DFT results

Mo2 O11 Sb2 (space group R-3m); r2SCAN+rVV10 shifted to the HSE06 gap; ordinary-ray index of refraction at a wavelength of 589 nm 1.98; RI at 589 nm (along c) 2.02
Mn3In2Cl8 (space group C2/m); r2SCAN+U+rVV10 shifted to the HSE06 gap; refractive index for 589 nm light polarised parallel to the b-axis 1.94; n (λ = 589 nm, E at 7° to c) 1.94; refractive index at 589 nm for light polarized almost perpendicular to the bc plane 1.99
Ag1 O8 Ru1 S2 (space group C2/m); r2SCAN shifted to the HSE06 gap; refractive index at 589 nm for light polarized at 20° to a 1.84; n (λ = 589 nm, E at 19° to c) 1.96; refractive index for 589 nm light polarised parallel to the b-axis 2.01
Cr3 H9 O15 S2 (space group P1); r2SCAN+U+rVV10 shifted to the HSE06 gap; n (λ = 589 nm, E at 26° to c) 1.73; refractive index at 589 nm nearly normal to the ac plane 1.75; refractive index at 589 nm for light polarized at 53° to a 1.76
Cl4 Pu1 (space group Cmmm); r2SCAN+rVV10 shifted to the HSE06 gap; n_a(589 nm) 2.24; refractive index for 589 nm light polarised parallel to the b-axis 1.85; RI at 589 nm (along c) 2.02
CsIO3 (space group Pmn21); r2SCAN shifted to the HSE06 gap; n_a(589 nm) 1.95; refractive index for 589 nm light polarised parallel to the b-axis 1.90; RI at 589 nm (along c) 1.83
B2 H8 Rb1 Tl1 (space group R-3m); r2SCAN shifted to the HSE06 gap with spin–orbit coupling; ordinary-ray index of refraction at a wavelength of 589 nm 1.74; RI at 589 nm (along c) 1.73
FrH2 (space group C2/m); r2SCAN+rVV10 shifted to the HSE06 gap; n (λ = 589 nm, E at 18° to c) 1.77; refractive index for 589 nm light polarised parallel to the b-axis 1.78; refractive index at 589 nm for light polarized at 22° to a 1.82
CdNpO2(TeO3)2 (space group C2/m); r2SCAN+rVV10 shifted to the HSE06 gap; refractive index at 589 nm for light polarized at 53° to a 1.94; refractive index for 589 nm light polarised parallel to the b-axis 2.04; n (λ = 589 nm, E at 33° to c) 2.13
MnB2O4 (space group C2/c); r2SCAN+U shifted to the HSE06 gap; RI at 589 nm (along c) 1.75; refractive index along a* (λ = 589 nm) 1.77; refractive index for 589 nm light polarised parallel to the b-axis 1.78
H1 Rb3 S1 (space group P-1); r2SCAN+rVV10 shifted to the HSE06 gap; refractive index at 589 nm for light polarized at 30° to b 1.80; refractive index at 589 nm for light polarized at 46° to a 1.81; n (λ = 589 nm, E at 31° to c) 1.82
Co1 O12 S3 Ti1 (space group Cc); r2SCAN+U shifted to the HSE06 gap; n_a(589 nm) 1.82; refractive index for 589 nm light polarised parallel to the b-axis 1.83; refractive index at 589 nm normal to the ab plane 1.84